DFT results

corundum (Al2O3), vacancy–chlorine defect pair (Vac_O–Cl_O), at the energy minimum of the migration path by DD-r2SCAN (remark: a rival form or path lies close; not checked against measurements) → min eig(P_ij), elastic dipole tensor, q = +1, E_F − E_VBM = 0 (positive for expansion) 8.7 eV, median eigenvalue of P_ij for q = +1 and E_F = E_v (positive = lattice expansion) 12.8 eV, highest elastic dipole principal value for the defect with charge +1, Fermi level at the top of the valence band (expansion positive) 27.4 eV
a parallel bilayer of boron phosphide on MoS2 in AbA Bc stacking, sites lettered from the bottom, anions in capitals, strained to a common lattice by rev-vdW-DF2 (remark: not checked against measurements) → electrostatic potential step Δφ across the slab (vacuum above minus below) 250.0 mV, ω_shear (rigid layers) 30.0 cm-1, rigid-layer breathing mode frequency 60.4 cm-1
ZnS(110) (B3 structure) with a partially dissociated H2S layer (1:1 with surface Zn, one-third present as SH + H), band of the S-H stretch of SH2 bonded to Zn (the 6th highest in wavenumber of 6 such; one mode per cell), cell covering 1.2 square nanometres by rev-vdW-DF2 → average bond length for the stretching mode 1.404 Å
gas-phase reaction ZnCl(StBu) → ZnCl(SH) + Me2C=CH2 by ωB97M-V//PBE0-D3(BJ) (remark: not checked against measurements) → reaction enthalpy change, ΔH_rxn (298 K) 67.8 kJ mol⁻¹, G(products) − G(reactants) at 298 K and 1 bar 15 kJ mol⁻¹, G(products) − G(reactants) at 500 K and 1 bar -22 kJ mol⁻¹, G(products) − G(reactants) at 700 K and 1 bar -59 kJ mol⁻¹
vapor-phase conversion of IrF6 to Ir(CH3CH(CH3)O)F5 by protonolysis with CH3CH(CH3)OH (byproduct HF) by r2SCAN-D4//ωB97X-D3(BJ) (remark: the same calculation in ωB97M-V missed its lab check on transition metals' reaction enthalpies; strong spin-orbit coupling is left out) → enthalpy change from reactants to products at 298 K -62.8 kJ mol⁻¹
CH3-functionalized Si(111) surface with one group bonded to each top-layer Si, band of the antisymmetric deformation of CH3 bonded to Si (18 modes per cell), cell covering 1.2 square nanometres by rev-vdW-DF2 (remark: not checked against measurements) → infrared intensity per cell for polarization perpendicular to the surface 0.6 km/mol
anatase TiO2 with 3 Ti replaced by Sc plus 1 Sc interstitial per 12 f.u., lowest-energy configuration found, relaxed to zero stress, space group P1, parent anatase axes with a ≤ b, single domain at 0 K and constant strain by PBEsol (remark: the same calculation in r2SCAN+rVV10 missed its lab check; functionals disagree over twofold along one direction; the cell is polar, so this may be a frozen ferroelectric's response) → min. principal dielectric constant (static) 19.8, intermediate principal component of the diagonalized static dielectric tensor 35.1, maximum principal static relative permittivity 60.7
Ir (space group Fm-3m, No. 225), Ar on Ir's site at the 1/2⟨110⟩ edge dislocation, dislocation with b = 1/2⟨110⟩ lying along ⟨112⟩ in the (111) slip plane, defect–image distance 9.4 Å along the line by PBEsol (remark: the same calculation in r2SCAN missed its lab check in other metals; the core shifts or is rebuilt, so it depends on the defects' spacing) → defect–dislocation binding energy, positive for attraction 2.89 eV
CoSi (110) surface (space group P2_13, No. 198), outer planes as cut: CoSi/Co/Co/CoSi at depths of 0.0/0.7/0.9/1.6 Å by RPBE//rev-vdW-DF2 (remark: not checked against measurements) → E_vac − E_F 4.4 eV; vs measured: CoSi (P213): work function = 4.87 eV (polycrystal)
polar orthorhombic (Pca21) Hf0.5Zr0.5O2 with Sc on 6.25% of the cation sites and compensating vacancies on 1.56% of the O sites, (111) film at +2% biaxial strain, one quasi-random Hf15Zr15Sc2O63 cell by r2SCAN+rVV10 → mean atomic charge of Sc from Bader analysis 2.12 e, mean atomic charge of Hf from Bader analysis 2.73 e, mean atomic charge of Zr from Bader analysis 2.69 e, mean atomic charge of O from Bader analysis -1.36 e
the aqueous cleavage of the Si-O bond of SiF3-OB(OH)2 (a cluster model of borosilicate glass) by H3PO4, 3 further explicit waters, etchant at 1 mol/L, associative path by PBE0-D3(BJ)/SMD//B3LYP-D4 (remark: this method missed its lab check; the change with temperature is unreliable; rough, as its top isn't a saddle) → common logarithm of the transition-state theory (TST) rate per bond per second in 1 molar etchant at 80 °C 6.5, common logarithm of the transition-state theory (TST) rate per bond per second in 1 molar etchant at 160 °C 5.6
InGaZnO4 with an amorphous structure, Zn atom (bonded to 4 O; 3.71 Å from the defect) at interstitial H (charge -1; as a hydroxyl; nearest metals Zn at 2.3 Å, Ga at 2.4 Å, Zn at 2.6 Å, Ga at 2.7 Å and Zn at 2.7 Å) by r2SCAN (remark: not checked against measurements; a learned potential made the glass; the structure isn't a minimum in HSE06; it may ionize in a larger cell; metals trap two of the electrons, and in HSE06 such forms are almost never as stable as charge +1; includes a lasting rearrangement of the glass; without the cell's charged background, about 0.2 eV higher per unit of positive charge; with the core hole its sign may differ) → initial-state contribution to the Zn 1s binding energy shift from the average over Zn atoms in the defect-free film 0.41 eV, ΔE_B(Zn 1s, initial state) with respect to the same site in the defect-free cell -0.03 eV